| formula | space group | system | functional | remark | surface energy [J m-2] |
|---|---|---|---|---|---|
| VMo$_{2}$(001) | C2/m, monoclinic | 13.1 Å film | DFT-PBEsol | - | 3.08 |
| Zr$_{2}$TaFe(110) | P4mm, tetragonal | 10.9 Å film | DFT-PBEsol | - | 1.91 |
| Pr2O2Te | I4/mmm | (100) surface, 4.0 Å film | MACE-MPA-0 (machine-learned potential) | - | 0.71 |
| CaAu$_{2}$GaAl(100) | I$\bar{4}$m2, tetragonal | 4.1 Å film | SevenNet-0 (machine-learned potential) | - | 0.67 |
| Ti$_{5}$Se$_{4}$(101) | I4/m, tetragonal | 12.9 Å film | MACE-MPA-0 (machine-learned potential) | - | 1.17 |
| Sc3CoCu2 | Cmmm | (010) surface, 13.4 Å film | DFT-PBEsol | - | 1.37 |
| Ti$_{5}$PtZn$_{2}$(100) | I4/mmm, tetragonal | 5.7 Å film | DFT-r2SCAN | doubtful: it includes the strain energy of another functional's geometry | 1.92 |
| AlB2 | P6/mmm | (11-20) surface, 4.5 Å film | DFT-PBEsol | - | 2.48 |
| Pt$_{8}$PdAl$_{2}$(001) | C2/m, monoclinic | 17.8 Å film | DFT-r2SCAN | - | 1.93 |
| MoNiB$_{2}$(010) | P2$_{1}$/m, monoclinic | 9.1 Å film | r2SCAN+rVV10 | - | 3.54 |
| DyNiSb$_{2}$(100) | P4/nmm, tetragonal | 4.3 Å film | PBEsol+SOC | - | 0.93 |
| NiAgCu$_{2}$In$_{2}$(11$\bar{2}$0) | P3m1, trigonal | 8.8 Å film | optPBE-vdW | doubtful: it includes the strain energy of another functional's geometry | 0.82 |
| CaAgGe$_{2}$(010) | Pnma, orthorhombic | 10.8 Å film | DFT-HSE06 | doubtful: it includes the strain energy of another functional's geometry | 0.87 |
| Sr$_{2}$Pt$_{2}$Al$_{3}$(001) | C2/m, monoclinic | 12.9 Å film | DFT-r2SCAN | - | 1.05 |
| InGa4NAs4 | Cm | (010) surface, 5.9 Å film | PET-OMAD-S (machine-learned potential) | - | 0.57 |
| Ti$_{3}$TaMo$_{8}$(001) | Immm, orthorhombic | 4.8 Å film | r2SCAN+SOC | doubtful: it includes the strain energy of another functional's geometry | 3.77 |
| ordered Mg$_{0.5}$Hg$_{0.5}$S(010) | Cm, monoclinic | 9.4 Å film | PET-OMAD-S (machine-learned potential) | doubtful: the cell's symmetry or starting geometry may have kept it from a lower structure | 0.42 |
| Ca$_{2}$BeN$_{2}$(100) | I4/mmm, tetragonal | 7.0 Å film | DFT-PBEsol | - | 1.44 |
| GaS(010) | Pnnm, orthorhombic | 9.3 Å film | PET-MAD-S 1.6 (machine-learned potential) | - | 1.05 |
| Ti$_{3}$WNi$_{2}$(110) | P4/mmm, tetragonal | 8.7 Å film | SOGGA | doubtful: it includes the strain energy of another functional's geometry | 2.43 |
| ordered Cs$_{0.4}$Li$_{0.6}$Br(010) | C2/m, monoclinic | 8.7 Å film | SOGGA | doubtful: it includes the strain energy of another functional's geometry | 0.15 |
| InSn3Bi | P21/m | (010) surface, 6.0 Å film | DFT-PBEsol | - | 0.46 |
| Fe$_{3}$Pt$_{2}$Ni$_{5}$(110) | P4/mmm, tetragonal | 7.3 Å film | DFT-HSE06 | doubtful: it includes the strain energy of another functional's geometry | 1.82 |
| TaVCrC$_{2}$(11$\bar{2}$0) | R3m, rhombohedral | 5.9 Å film | PET-OMat-S (machine-learned potential) | - | 2.96 |
| TaRhNiCu | I-4m2 | (100) surface, 5.7 Å film | DFT-r2SCAN | - | 2.76 |
| ZrGe$_{3}$(001) | Cmcm, orthorhombic | 9.6 Å film | r2SCAN+SOC | doubtful: it includes the strain energy of another functional's geometry | 1.06 |
| Fe$_{6}$Co$_{5}$Ni(10$\bar{1}$0) | P$\bar{3}$m1, trigonal | 3.4 Å film | PBEsol+SOC | - | 2.77 |
| Hf$_{5}$Zn(010) | Cmmm, orthorhombic | 19.4 Å film | DFT-PBEsol | - | 2.11 |
| V$_{7}$Ge(100) | I4/mmm, tetragonal | 8.4 Å film | PET-MAD-S 1.6 (machine-learned potential) | - | 2.54 |
| Mn$_{3}$Co(110) | P4/mmm, tetragonal | 3.9 Å film | DFT-PBEsol | doubtful | 2.56 |
| θ-Al2Cu | I4/mcm | (101) surface, 3.8 Å film | EAM (force field) | - | 1.30 |
| AgInSeTe | R3m | (11-20) surface, 4.4 Å film | DFT (LDA) | doubtful: it includes the strain energy of another functional's geometry | 0.26 |